Simulation summary

L10 IrMn (space group P4/mmm), +1.8% shear strain between [110] and [001] | r2SCAN | calculated E_gap 0.00 eV
B2NbTa (space group Pmc21) | HSE06 | calculated E_gap 0.00 eV
1T-S2V, +1.12% shear strain between [11-20] and [0001] | rVV10 | calculated E_gap 0.00 eV
In4PTe3 (space group Pm-3m) | WC | calculated E_gap 0.00 eV
NaMnSb (space group P4/nmm), -1.5% uniaxial strain along [100], other dimensions held | HSE06 | calculated E_gap 1.65 eV
AgS2Sc (space group P3m1) | TPSSh | calculated E_gap 2.30 eV
Hf2S6Ti (space group P-3m1), -1% biaxial strain in the (0001) plane | r2SCAN+D3(BJ) | calculated E_gap 0.64 eV
CsLi2S4Ta (space group I-42m) | PBEsol+SOC | calculated E_gap 2.37 eV
AlAuCaZn (space group Cmc21) | HSEsol | calculated E_gap 0.00 eV
Al2GaInN4 (space group R3m), -1.2% biaxial strain in the (0001) plane | PBE0 | calculated E_gap 2.85 eV
Cs2FH2I3 (space group Fmm2) | vdW-DF3-opt2 | calculated E_gap 3.20 eV
B6NP5 (space group Pmm2) | evGW0@PBEsol | calculated E_gap 1.74 eV
Al3BP4 (space group Pmm2) | HSE12s | calculated E_gap 1.66 eV
As2CsCu3K2 (space group R-3m), at 4 GPa | PBEsol+D3 | calculated E_gap 0.50 eV
Mo3N2W (space group Pmm2), +1% uniaxial strain along [001] | HSE06 | calculated E_gap 0.00 eV
alpha-quartz GeO2, +3% biaxial strain in the (0001) plane | DD-RSH-CAM | calculated E_gap 7.93 eV [expt.: unstrained GeO2 (hexagonal, quartz type, P3121): band gap 6.6 eV]